Calculated properties

| formula | symmetry | system | measured | method | remark | result |
|---|---|---|---|---|---|---|
| Al2GaP3 | #119 | (100) biaxial strain, ε = +2% | - | GW (G0W0 from PBEsol) | - | computed lowest direct bandgap 2.472 eV |
| tetragonal barium titanate | #99 | under uniaxial strain of +0.5% in the [001] direction | unstrained BaTiO3 (perovskite, P4mm): band gap = 3.22 eV | GGA-PBE | - | computed Eg 1.81 eV |
| HfZrO4 (HZO) | #59 | - | - | DFT-LDA | - | V/N 10.7 A^3/atom |
| Pb4Sn2Se3Te3 | #8 | - | - | DFT-LDA | doubtful: the gap is so narrow that the bands may be crossed or inverted | computed lowest direct bandgap 0.163 eV |